Simulation summary

[r2SCAN ΔSCF on r2SCAN+rVV10 geometries] clean Ru(0001), I atom (bonded to Hf, and to 2 Ru of the surface; one of 2 alike) of intact adsorbed HfI4, surface coverage 0.99 nm⁻² (remark: its lab check passed, but had no case like this; partly dissociated, with a bond stretched by over 18%): core-level I 3d5/2 binding energy (from the Fermi level, calibrated to one measured line) = 620.11 eV
[HSE06 ΔSCF on r2SCAN+rVV10 geometries] Si(100)-(2×1):H,OH with one of each on every dimer and all OH along the same edge of the row, I atom (bonded to Hf; one of 4 alike) of intact adsorbed HfI4, surface coverage 0.85 nm⁻² (remark: its lab check passed, but had no case like this): core-level I 3d5/2 binding energy (from the vacuum level of the adsorbate-free surface, calibrated to one measured line) = 624.13 eV
[PBEsol ΔSCF on r2SCAN+rVV10 geometries] amorphous Si3N4 slab terminated by NH2 (4.3 nm⁻²) and NH (4.3 nm⁻²), I atom (bonded to Si of the surface; accepting an H bond from N) of reacted HfI4 (split into HfI3 (on N) and I (on Si)), surface coverage 0.86 nm⁻² (remark: its lab check passed, but had no case like this; one small patch, and a learned potential made the glass; the surface is metastable, as it has a lower form; other products may be lower): core-level I 3d5/2 binding energy (from the vacuum level of the adsorbate-free surface, calibrated to one measured line) = 623.63 eV
[r2SCAN ΔSCF on r2SCAN+rVV10 geometries] amorphous SiO2 with 4.1 OH groups/nm², I atom (in H2ISi; bonded to Si; accepting an H bond from O) of the adsorbed product of the step O-H* + SiH2I2 → O-SiH2I* + HI, surface coverage 0.69 nm⁻² (remark: its lab check passed, but had no case like this; one small patch, and a learned potential made the glass; the surface is metastable, as it has a lower form; the product may have lower forms): core-level I 3d5/2 binding energy (from the vacuum level of the adsorbate-free surface, calibrated to one measured line) = 626.34 eV
[r2SCAN ΔSCF on r2SCAN+rVV10 geometries] pristine RuAl(110), I atom (bonded to H, and to 2 Ru of the surface) of intact adsorbed HI, surface coverage 1.00 nm⁻² (remark: its lab check passed, but had no case like this; at best metastable, as a reacted form is lower): core-level I 3d5/2 binding energy (from the Fermi level, calibrated to one measured line) = 621.03 eV
[HSE06 ΔSCF on r2SCAN+rVV10 geometries] amorphous InGaZnO4 with 6.9 OH per nm², I atom (bonded to Si; accepting an H bond from O) of intact adsorbed SiH2I2, coverage 0.86 per nm² (remark: its lab check passed, but had no case like this; one small patch, and a learned potential made the glass; the surface is metastable, as it has a lower form; at best metastable, as a reacted form is lower): core-level I 3d5/2 binding energy (from the vacuum level of the adsorbate-free surface, calibrated to one measured line) = 625.47 eV
[r2SCAN ΔSCF on r2SCAN+rVV10 geometries] bare W(110), I atom (bonded to 3 W of the surface) of reacted EtI (split into C2H5 (on W) and I (on W)), coverage 0.88 per nm² (remark: its lab check passed, but had no case like this; other products may be lower): core-level I 3d5/2 binding energy (from the Fermi level, calibrated to one measured line) = 620.22 eV
[r2SCAN ΔSCF on r2SCAN+rVV10 geometries] clean α-Al2O3(0001) slab, I atom (in HfI3; bonded to Hf, and to Al of the surface; one of 3 alike) of reacted HfI4 (split into HfI3 (on Al and O) and I (on Al)), surface coverage 0.73 nm⁻² (remark: its lab check passed, but had no case like this; other products may be lower): core-level I 3d5/2 binding energy (from the vacuum level of the adsorbate-free surface, calibrated to one measured line) = 625.67 eV
[PBEsol ΔSCF on r2SCAN+rVV10 geometries] adsorbate-free Ge(100) with buckled Ge-Ge dimers in a p(2×2) arrangement, I atom (bonded to Ge of the surface) of reacted SiH2I2 (split into H2ISi (on Ge) and I (on Ge)), surface coverage 0.78 nm⁻² (remark: its lab check passed, but had no case like this; other products may be lower): core-level I 3d5/2 binding energy (from the vacuum level of the adsorbate-free surface, calibrated to one measured line) = 624.03 eV
[r2SCAN ΔSCF on r2SCAN+rVV10 geometries] pristine TiN(100), I atom (bonded to Hf, and to Ti of the surface; one of 4 alike) of intact adsorbed HfI4, surface coverage 0.86 nm⁻² (remark: its lab check passed, but had no case like this): core-level I 3d5/2 binding energy (from the Fermi level, calibrated to one measured line) = 620.24 eV
[HSE06 ΔSCF on r2SCAN+rVV10 geometries] gaseous titanium tetraiodide (TiI4), I atom (bonded to Ti; one of 4 alike), free molecule: core-level I 3d5/2 binding energy (from the vacuum level, calibrated to one measured line) = 626.20 eV, core-level I 3d5/2 binding-energy shift (relative to I bonded to H in gaseous HI) = -1.36 eV
[RPBE ΔSCF on r2SCAN+rVV10 geometries] clean Ir(111), I atom (bonded to 3 Ir of the surface; one of 2 alike) of reacted SiH2I2 (split into SiH (on Ir), H (on Ir) and 2 × I (on Ir)), surface coverage 0.98 nm⁻² (remark: its lab check passed, but had no case like this; other products may be lower): core-level I 3d5/2 binding energy (from the Fermi level, calibrated to one measured line) = 619.92 eV
[HSE06 ΔSCF on r2SCAN+rVV10 geometries] bare Si0.5Ge0.5(100), with buckled dimers (p(2×2)), I atom (in H2ISi; bonded to Si, and to Si of the surface) of reacted SiH2I2 (split into H2ISi (on Ge and Si) and I (on Si)), coverage 0.82 per nm² (remark: its lab check passed, but had no case like this; one random arrangement of the alloy; other products may be lower): core-level I 3d5/2 binding energy (from the vacuum level of the adsorbate-free surface, calibrated to one measured line) = 625.67 eV
[r2SCAN ΔSCF on r2SCAN+rVV10 geometries] clean Cu(111), I atom (bonded to 3 Cu of the surface; one of 2 alike) of intact adsorbed SiH2I2, surface coverage 1.14 nm⁻² (remark: its lab check passed, but had no case like this; partly dissociated, with a bond stretched by over 18%; at best metastable, as a reacted form is lower): core-level I 3d5/2 binding energy (from the Fermi level, calibrated to one measured line) = 619.66 eV
[PBEsol ΔSCF on r2SCAN+rVV10 geometries] hydroxylated monoclinic HfO2(-111), with 2.3 terminal OH and 2.3 bridging OH per nm², I atom (in HfI3; bonded to Hf) of reacted HfI4 (split into HfI3 (on Hf and O) and I (on Hf)), coverage 0.76 per nm² (remark: its lab check passed, but had no case like this; other products may be lower): core-level I 3d5/2 binding energy (from the vacuum level of the adsorbate-free surface, calibrated to one measured line) = 624.30 eV
[RPBE ΔSCF on r2SCAN+rVV10 geometries] bare NiAl(110), I atom (in I3Ti; bonded to Ti, and to Ni of the surface) of reacted TiI4 (split into I3Ti (on Ni) and I (on Al and Ni)), coverage 1.08 per nm² (remark: its lab check passed, but had no case like this; other products may be lower): core-level I 3d5/2 binding energy (from the Fermi level, calibrated to one measured line) = 619.81 eV
[PBEsol ΔSCF on r2SCAN+rVV10 geometries] clean c-TaN(100) with a distorted structure, I atom (in H2ISi; bonded to Si, and to Ta of the surface) of reacted SiH2I2 (split into H2ISi (on Ta) and I (on Ta)), surface coverage 0.65 nm⁻² (remark: its lab check passed, but had no case like this; the thin slab distorts; the surface is metastable, as it has a lower form; the slab is probably too thin, so it may be 0.4 eV off; other products may be lower): core-level I 3d5/2 binding energy (from the Fermi level, calibrated to one measured line) = 620.30 eV
[r2SCAN ΔSCF on r2SCAN+rVV10 geometries] bare CoSi2(111) slab whose topmost trilayer is Si–Co–Si, I atom (bonded to Si) of intact adsorbed SiH2I2, surface coverage 0.91 nm⁻² (remark: its lab check passed, but had no case like this; at best metastable, as a reacted form is lower): core-level I 3d5/2 binding energy (from the Fermi level, calibrated to one measured line) = 620.37 eV